With r2SCAN meta-GGA, we obtain for Ca6In2ON (space group Fm-3m) a mean Bader basin volume (Ca) of 15.0 Å³, a mean Bader basin volume (In) of 53.3 Å³, a mean Bader basin volume (O) of 17.7 Å³ and a mean Bader basin volume (N) of 20.1 Å³. Calculations on V6W5Mo (space group Immm) with r2SCAN meta-GGA yield a states at Fermi level with spin-orbit coupling of 0.81 per eV per atom. Calculations on Ti10BSb6 (space group P-31m) with r2SCAN meta-GGA yield a nearest neighbours (Ti–B) of 2.28 Å, a nearest neighbours (Ti–Ti) of 2.72 Å and a nearest neighbours (Ti–Sb) of 2.74 Å. With r2SCAN meta-GGA, we obtain for CuAu2Zn3 (space group Cmmm) a colour CIELAB (L*) of 88, a colour CIELAB (a*) of 1, a colour CIELAB (b*) of 8 and a colour CIELAB (C*) of 8. Calculations on MnRh2Al8 (space group Immm) with r2SCAN meta-GGA yield an elastic constant (C44) of 104 GPa, an elastic constant (C55) of 104 GPa and an elastic constant (C66) of 91.5 GPa. Calculations on SrPd2Sn2 (space group I4/mmm) with r2SCAN meta-GGA yield a plasma frequency of 5.41 eV, a rms Fermi velocity of 7.16 ×10⁵ m/s, a resistivity times mean free path of 12.5 ×10⁻¹⁶ Ω m², a lowest plasma frequency of 5.33 eV, a highest plasma frequency of 5.55 eV and a resistivity times mean free path along best axis of 12.1 ×10⁻¹⁶ Ω m². Calculations on HoMn2Si2 (space group I4/mmm) with r2SCAN meta-GGA yield a bulk modulus of 132 GPa. Calculations on Ba(SH)I (space group P63mc) with r2SCAN+rVV10 yield a nearest neighbours (H–S) of 1.34 Å, a nearest neighbours (Ba–S) of 3.12 Å and a nearest neighbours (H–I) of 3.35 Å.